| Crystal | Space group | System | Method | Remark | Result |
|---|---|---|---|---|---|
| Ru substituting for Si at the (114)[1-10] symmetric tilt grain boundary in C11b MoSi2 | - | one solute atom per 0.81 nm² | PBEsol | not checked against measurements; the fracture surfaces are metastable | Δ(2γ_int) per solute atom in the Rice-Wang model, solute at its most stable site on either fracture surface (negative = embrittling) 1.29 eV |
| amorphous In3GaZn2O8 capped with amorphous Al2O3 | - | Ga atom (bonded to 1 N at 1.91 Å and 4 O at 1.93 to 2.11 Å; bonded to the added N; 0.9 Å into the amorphous In3GaZn2O8 from the interface) at an O vacancy with added N (charge -1; 0.1 Å into the amorphous In3GaZn2O8 from the interface) in a stack | r2SCAN ΔSCF on HSE06 geometries | atoms' shifts narrowly missed their lab check; one small model of the interface | Ga 2p core-level shift relative to the same atom in the defect-free structure -0.55 eV |
| SiHCl3 adsorbed on α-cristobalite SiO2(101) with 4.9 F per nm² | - | associative (non-dissociative) adsorption at 0.61 nm⁻² | r2SCAN+rVV10 | - | q_ads (Bader, net) 0.02 e; VL shift upon adsorption -0.21 eV |
| niobium phosphide | I41md | freestanding 1.09-nm-thick (112)-oriented thin film, asymmetric slab of 10 atomic layers, ordered H adlayer of 3.4 atoms/nm² on the Nb-terminated top surface, T = 300 K, transport along [1-10] | PBEsol + non-self-consistent spin-orbit coupling on rescaled r2SCAN geometries | not checked against measurements; functionals differ widely on its moments | ballistic electrical conductance per unit transverse length 3.01 G₀/nm; ballistic conductance per unit cross-sectional area 0.215 ×10¹⁵ S/m²; (G_bal/A)/(G_bal/A)_bulk 3.33; σ/σ_bulk in the constant relaxation time approximation with τ = τ_bulk 1.46; ballistic conductance ratio G/G_clean (same crystallographic direction) 0.816 |
| HfAu3 | Pmmn | with the a axis shorter than b | PBEsol | not checked against measurements | areal ballistic conductance for transport normal to the (001) plane 0.358 ×10¹⁵ S/m²; areal ballistic conductance for transport normal to the (100) plane 0.487 ×10¹⁵ S/m²; areal ballistic conductance for transport normal to the (010) plane 0.701 ×10¹⁵ S/m²; areal ballistic conductance for transport normal to the (110) plane 0.550 ×10¹⁵ S/m²; areal ballistic conductance for transport normal to the (101) plane 0.456 ×10¹⁵ S/m²; areal ballistic conductance for transport normal to the (011) plane 0.545 ×10¹⁵ S/m² |
| Zr in place of one W atom 2.2 Å below the W(110) surface | - | - | rev-vdW-DF2 | this method missed its lab check on pure metals | reaction energy ΔE for host + Zr(s) → Zr-substituted host + W(s) -0.05 eV; E_seg (vs. equivalent site 4.4 Å deep, negative when this site is preferred) 0.03 eV |
| Cu | Fm-3m | ordered alloy with Pb on 1 of 16 Cu sites, neutral Cu15Pb cell of symmetry Im-3m | RPBE | - | average lattice constant a (per host unit cell) 3.767 angstrom |
| clean CoSi2(111) surface with Si–Co–Si trilayer termination | - | surface Si atom (bonded to 3 Co and 3 Si, and to B of the adsorbate; level with the adsorbate-free surface's top heavy atom) beside intact adsorbed BH3, coverage = 0.91/nm2 | PBEsol ΔSCF on r2SCAN+rVV10 geometries | its lab check passed, but had no case like this | Si 2p3/2 core-level binding energy (CLBE, Fermi-level reference, aligned to one measured peak) 98.81 eV; Si 2p3/2 binding energy shift relative to the substrate peak -0.76 eV |
| zinc selenide | - | nearest-neighbor N_Se–Va_Se pair, q = +1, point group Cs | PBEsol at r2SCAN's lattice | the structure may be metastable in r2SCAN | average distance between the defect N and its 4 neighbouring Zn atoms in a supercell of 64 lattice sites sampled at a single k-point 1.956 angstrom |
| bare Ta(110) | - | surface Ta atom (bonded to 10 Ta, and to N of the adsorbate; 0.3 Å above the adsorbate-free surface's top heavy atom) beside intact adsorbed SiMe3(NMe2), coverage 0.81 per nm² | r2SCAN ΔSCF on r2SCAN+rVV10 geometries | its lab check passed, but had no case like this | Ta 4f7/2 core-level binding energy (CLBE, Fermi-level reference, aligned to one measured peak) 22.30 eV; Ta 4f7/2 binding energy shift relative to the substrate peak 0.74 eV; Ta 4f7/2 initial-state shift vs. the substrate line 0.86 eV; core-hole screening contribution to the Ta 4f7/2 BE shift relative to the substrate signal -0.12 eV |
| Ru(chd)(CO)3 adsorbed on Ru(10-15) precovered with 5.9 O per nm² | - | 1.69 nm² cell, chd: 1,3-cyclohexadiene | RPBE//rev-vdW-DF2 | the same calculation in rev-vdW-DF2 missed its lab check on clean surfaces; a ligand is bound by another atom than usual; the layer rearranges into a higher form than its reference, and a lower one may exist; an adsorbed state may be short-lived; it may split as it lands; the search may have missed a lower arrangement of the layer; it binds differently on the clean surface | ΔE_ads relative to the clean surface (positive = weaker adsorption) 2.13 eV |
| outward diffusion of P at the Nb(110) surface | - | 1.6 P atoms/nm², from its most stable site 2.15 to 4.3 Å deep to that on the surface | RPBE + harmonic transition-state theory on rescaled rev-vdW-DF2 geometries and vibrations | not checked against measurements | log₁₀ k (T = 200 °C, k in s⁻¹) -2.2; log₁₀ k (T = 300 °C, k in s⁻¹) 0.5; log₁₀ k (T = 400 °C, k in s⁻¹) 2.3 |
| β-Si3N4(0001) surface terminated with 6.0 NH2 and 6.0 NH per nm² | - | band of the wag of CH2 bonded to C and Si (mixed with the bend of NH bonded to two Si; one mode per cell) at the reacting site after the step N-H* + Si(nPr)(OMe)3 → N-Si(nPr)(OMe)2* + MeOH, lateral cell size 1.5 nm² | r2SCAN+rVV10 | such values missed their lab check in r2SCAN+rVV10; the product may have lower forms | ν̃_harm 1214 cm⁻¹ |
| SiO2/Al0.25Ga0.75N structure with polar interfaces | - | Al atom (bonded to 1 H at 1.73 Å and 4 N at 1.93 to 1.97 Å; bonded to the added H; 4.0 Å into the Al0.25Ga0.75N from the interface at the N face (000-1) of Al0.25Ga0.75N) at interstitial H (charge -1; 4.5 Å into the Al0.25Ga0.75N from the interface at the N face (000-1) of Al0.25Ga0.75N) in a stack | PBEsol ΔSCF on HSE06 geometries | atoms' shifts narrowly missed their lab check; one small model of the interface; the frozen core made Al's shifts 12% off in test molecules | Al 2p core-level shift relative to the same atom in the defect-free structure -0.67 eV; Al 2p ΔBE, initial-state part (with defect minus without, same atom) -0.61 eV; final-state component of the Al 2p CLS vs. the same atom in the defect-free cell -0.06 eV |
| gas-phase dissociation Sn(Me-amd)2 → Sn(Me-amd) + Me-amd | - | Me-amd: N,N'-dimethylacetamidinato | ωB97M-V//ωB97X-D3(BJ) | not checked against measurements | ΔE_diss(0 K) 3.12 eV |
| decomposition of surface-bound IrCl₃ to surface-bound IrCl₂ and Cl on Ir(111) with 21.3 coadsorbed B atoms per nm² | - | 1.03 nm² cell | harmonic transition-state theory on r2SCAN+rVV10//rev-vdW-DF2 | the same calculation in rev-vdW-DF2 missed its lab check on clean surfaces' barriers; the barrier may be too high, as the path starts above the reactants' lowest state; the saddle has no imaginary mode on a rigid slab; the surface itself rearranges; the search may have missed a lower arrangement of the layer; may be too fast, as any rise to the separated fragments isn't counted | log10 of the reactive sticking coefficient at 300 °C 0.0 |
| α-PbO2-type TiO2 supercell of 16 formula units with 1 Ti replaced by Be and another 1 by W | - | most favorable arrangement found, no external stress | HSE06 on r2SCAN+rVV10 geometries | the same calculation in r2SCAN+rVV10 missed its lab check; the rutile cell is partly reconstructed; the rutile cell can't hold a distortion that may lower it; the α-PbO2-type cell is partly reconstructed; these methods wrongly put other TiO2 phases below rutile; the α-PbO2-type cell's phonons weren't tested | relative energy (rutile = 0) 13.9 meV per formula unit |
| self-trapped holes (a peroxide at charge +2) in amorphous Ga-Zn oxide (Ga:Zn = 2:1) | - | located within a few Å of an O atom contributing to the VBM, whose bonds were originally 1.82 Å to Ga and 1.85 and 1.91 Å to Zn, ε_F at the CBM, relative to the defect-free host | HSE06 | a learned potential made the glass; not checked against measurements, and a related check on crystals missed; one site in one model | formation energy at charge +2 4.70 eV |
| CH3OH(ads) → CH3(ads) + OH(ads) on C54-TiSi2(131), Si/Ti-terminated, Miller indices referred to axes a < b < c | - | - | r2SCAN+rVV10//rev-vdW-DF2 | not checked against measurements | Δ_rE for separately adsorbed species -1.30 eV |
| monoclinic hafnium oxide | - | nearest-neighbor Zr_Hf–O_i pair, charge -1, spin 1/2, about C1 symmetry, nucleus: O with 1 O at 2.03 Å and 3 Hf at 2.08 to 2.20 Å, 2.03 Å from the atom with the most spin | HSE06 | this charge is never the stable one | principal component of A(¹⁷O) with the smallest absolute value 11.1 MHz; ¹⁷O HFC principal value A_ii (second largest in magnitude) 11.7 MHz; largest-magnitude principal value of the ¹⁷O hyperfine tensor -183 MHz; core spin-polarisation contribution to A_iso(¹⁷O) 56.3 MHz |
| regular Si-Si bond near the Si4O5N2/Si(001) interface with an S atom added | - | depth in a-Si4O5N2 = 0.1 Å, relative to interface 2 | HSE06 | one site in one model; one charge is only metastable; the passivant doesn't stay bonded at the defect; includes a wider rearrangement of the stack; this method missed its lab check | thermodynamic transition level ε(0/-1) relative to the Si valence band maximum 2.13 eV; thermodynamic transition level ε(0/-2) relative to the Si valence band maximum 1.57 eV |
| amorphous In-Zn oxide (In:Zn = 5:1) | - | In atom (bonded to 5 O and 1 H; to 6 O without the defect; 2.04 Å from the defect) at an O vacancy holding two H (charge 0; as two H on metals; the missing O was bonded to 2 In and 1 Zn; nearest metals Zn at 2.0 Å, In at 2.2 Å, In at 2.5 Å, Zn at 2.7 Å and In at 3.5 Å) | HSE06 on r2SCAN geometries | such values missed their lab check, which had only other elements; a learned potential made the glass; includes a lasting rearrangement of the glass | ¹¹⁵In NMR quadrupolar coupling parameter C_Q -131 MHz |
| AlCl3 adsorbed on Al-terminated θ-CuAl2(001) precovered with 2.2 Me-amd per nm² | - | 1.83 nm² cell, Me-amd: N,N'-dimethylacetamidinate | RPBE//rev-vdW-DF2 | the same calculation in rev-vdW-DF2 missed its lab check on clean surfaces; the layer has a lower arrangement that the search missed | E_ads (negative if bound) -0.71 eV |
| freestanding ZnO thin film with (0001) orientation and 7 cation layers derived from the wurtzite structure (P63mc) | - | 2×2 supercell, 2 OH⁻ added on the face P points toward and 2 H⁺ on the opposite face, 1 substitutional Be_Zn per 36 Å² in the outermost cation layer of that opposite face | r2SCAN on r2SCAN+rVV10 geometries | not checked against measurements | solution energy (taking up wurtzite BeO and giving off wurtzite ZnO) 0.359 eV per Be |